Calculated properties

According to LAK on r2SCAN geometries, a Zn atom (neighbours O at 1.89 and 1.99 Å; H at 1.57 Å; nearest metal Zn at 2.94 Å; 1.57 Å from the defect) at an O vacancy holding one H (charge +1; as H on metal; the missing O was bonded to 1 Ga and 2 Zn; nearest metals Zn at 1.8 Å, Zn at 2.6 Å, Ga at 3.5 Å, Zn at 3.6 Å and Zn at 3.6 Å) in amorphous form of InGaZnO₄ (remark: such values missed their lab check; a learned potential made the glass; includes a lasting rearrangement of the glass) has a quadrupole coupling C_Q of ⁶⁷Zn of 54.3 MHz and a field-gradient asymmetry η of 0.50.